Calculated properties

| crystal | space group | system | functional | remark | ionization potential [eV] | measured |
|---|---|---|---|---|---|---|
| SiTe2 | - | sheet | BLYP | - | 4.92 | - |
| barium titanium selenide (BaTiSe3) | P3m1, trigonal | (11-20)-oriented surface, 6.8 Å film | DFT-PBEsol | - | 4.97 | - |
| Cd5ZnSe6 | P31m | (10-10) surface, 6.4 Å film | DFT-r2SCAN | - | 6.01 | - |
| Sc2O2ClBr | Pmm2 | sheet, 3 layers | r²SCAN+D3(BJ)-ATM | doubtful | 7.76 | - |
| NaFeGe2O6 | C2/c, monoclinic | (001)-oriented surface, 5.3 Å film | DFT-PBEsol | not the ground state | 6.34 | - |
| ZrSnO4 | C2/c, monoclinic | (001)-oriented surface, 3.8 Å film | DFT-PBEsol | - | 6.79 | - |
| Sn4GeSSe9 | Cm | sheet, 2 layers | rVV10 | doubtful | 5.99 | - |
| ZrTeHI | R3m, rhombohedral | two-dimensional structure, 1 layer | HISS | doubtful | 4.95 | - |
| In2SeS | Imm2, orthorhombic | two-dimensional structure, 2 layers | HSE06+D3(BJ) | - | 6.37 | - |
| ScSb5Se6Te3 | - | two-dimensional structure | SCAN+rVV10 | doubtful | 4.93 | - |
| cadmium(II) oxide (CdO) | - | slab model of the (101) surface, about 10 Å thick, with Hg for the outermost Cd | WC | - | 5.88 | - |
| KLi2AsBr6 | R-3, rhombohedral | (11-20)-oriented surface, 10.0 Å film | PBEsol+D3 | - | 6.52 | - |
| GaAlTe3 | Cc, monoclinic | (010)-oriented surface, 18.9 Å film | DFT-r2SCAN | - | 5.18 | - |
| MgCdS2 | - | (010) film, about 13 Å thick | PBEsol+D3(BJ) | - | 5.30 | - |
| monoclinic sodium hexafluoroscandate | - | (001)-oriented surface, 12.2 Å film | DFT (LDA) | - | 7.50 | - |
| In2O3 | R-3 | (11-20) surface, 5.5 Å film | DFT-r2SCAN | - | 6.78 | In2O3 (Ia-3): ionisation energy = 8.15 eV |
| Sr4CaO5 | I4/m, tetragonal | (110)-oriented surface, 11.3 Å film | r²SCAN+D4 | - | 3.50 | - |
| CaLaAgSe3 | P21/m, monoclinic | (001)-oriented surface, 17.9 Å film | DFT-r2SCAN | - | 5.14 | - |
| Pb3Sn2STe4 | R3m, rhombohedral | (11-20)-oriented surface, 4.4 Å film | DFT-HSE06 | - | 5.06 | - |
| GaAl4PSb4 | Imm2, orthorhombic | (100)-oriented surface, 4.3 Å film | DFT-PBEsol | - | 5.28 | - |
| Ge6SnSe8 | - | neutral tin-on-selenium antisite (Sn_Se) (next to 2 Ge and 1 Sn) in a sheet, 30-atom cell | HISS | - | 5.34 | - |
| MgPb2S3 | P-3m1, trigonal | (11-20)-oriented surface, 12.0 Å film | HISS | doubtful: the cells may differ in a second way, such as a distortion that only some of them made, so their differences needn't come from the stated change | 5.63 | - |
| RbNaHg2Br6 | R-3, rhombohedral | (11-20)-oriented surface, 10.7 Å film | HSE12s+SOC | doubtful: the cells may differ in a second way, such as a distortion that only some of them made, so their differences needn't come from the stated change | 7.55 | - |
| stannite Cu2CdSiTe4 | I-42m | (100) surface, 15.2 Å film | rVV10 | - | 5.27 | - |